Computed values

The (001) surface plane of tetragonal LiLaBi2 (P4/nmm) (outermost layer half a layer of Bi, subsurface La) was studied in r2SCAN+rVV10, where its isotropic surface stress f (tensile positive) equals 0.6 N/m.
Within r²SCAN, the (101) surface plane of tetragonal Sc4TiN5 (I4/mmm) (outermost layer half a layer of N, subsurface Sc, N, Sc, N and Ti) is found to have an isotropic surface stress f (tensile positive) of -0.2 N/m.
Within r²SCAN, the (100) surface plane of tetragonal SmAu2Al2 (P4/nmm) (outermost layer SmAu2Al2, subsurface SmAu2Al2) is found to have an isotropic surface stress f (tensile positive) of 1.6 N/m.
The (001) surface plane of monoclinic Mg3PdGa3 (C2/m) (outermost layer MgGa, subsurface Ga) was studied in r²SCAN, where its isotropic surface stress f (tensile positive) equals 1.6 N/m.
Within r²SCAN, the (001) surface plane of tetragonal Ti2Ni2Ir2ZnAl (P-4m2) (outermost layer half a layer of TiZn, subsurface NiIr) is found to have an isotropic surface stress f (tensile positive) of 0.6 N/m.
Within r²SCAN, the (100) surface plane of orthorhombic K2SrCu(NO2)6 (potassium strontium hexanitrocuprate(II)) (Fmmm) (outermost layer half a layer of K2O4, subsurface N) is found to have an isotropic surface stress f (tensile positive) of 0.1 N/m.
The (110) surface plane of tetragonal Mg2Ga5 (I4/mmm) (outermost layer Mg, subsurface 4 Ga) was studied in r²SCAN, where its isotropic surface stress f (tensile positive) equals 1.5 N/m.
Within r²SCAN, the (001) surface plane of orthorhombic NbNiP2 (Pnma) (outermost layer P, subsurface Ni) is found to have an isotropic surface stress f (tensile positive) of 0.0 N/m.
Within r²SCAN, the (01-11) surface plane of anti-CdI2-type dititanium oxide (outermost layer Ti, subsurface O) is found to have an isotropic surface stress f (tensile positive) of 2.6 N/m.
Within r²SCAN, the (10-11) surface of ScRh3Si7 (R-3c) (ending in half a plane of RhSi over Si, Si, RhSi and Sc) is found to have an isotropic surface stress f (tensile positive) of 0.9 N/m.
Within r2SCAN+rVV10, the (001) surface plane of tetragonal ordered Mg0.25Cd0.25Zn0.5Te (I-42m) (outermost layer half a layer of Zn, subsurface 2 Te) is found to have an isotropic surface stress f (tensile positive) of -0.1 N/m.
Within r²SCAN, the (001) surface of BiScO3 (C2/m) (ending in O over Bi) is found to have an isotropic surface stress f (tensile positive) of 0.1 N/m.
Within r2SCAN+U, the (010) surface plane of monoclinic CoMn(PO4)2 (P2_1/m) (outermost layer 2 O, subsurface CoMnP2O4) is found to have an isotropic surface stress f (tensile positive) of -0.2 N/m.